Simulation summary

Task: estimate the DFT-PBEsol result for monoclinic MnCoP₄ (space group No. 10) (cell parameters taken from MnRuP₄).
Answer: density of electronic states g(E) within roughly 0.2 eV on either side of the Fermi level 0.319 states/eV per atom, spin polarization near the Fermi level -41.58 % and maximum atom-resolved spin moment 0.520 Bohr magnetons

Task: estimate the DFT-r2SCAN result for YPd2As2 (space group P-3m1) (on the lattice of YCu2As2).
Answer: density of electronic states g(E) within roughly 0.2 eV on either side of the Fermi level 0.507 states/eV per atom, orientationally averaged unscreened plasma frequency 4.731 eV, ħω_p,ab 4.662 eV, c-axis Drude plasma frequency 4.865 eV, orientationally averaged ρλ figure of merit 13.42 10⁻¹⁶ Ω m² and (ρλ)_ab 13.90 10⁻¹⁶ Ω m²